Calculated properties

| Compound | Space group | Functional | Result |
|---|---|---|---|
| Mg$_3$NF$_3$ | Pm$\bar{3}$m | r²SCAN+rVV10 | formation energy per atom -2.85 eV per atom |
| RhIrO$_4$ | P2$_1$/c | r2SCAN | calculated density 9.47 g/cm^3; cohesive energy per atom 4.96 eV per atom; electronic density of states at the Fermi level N(E$_F$) 0.528 per eV per atom |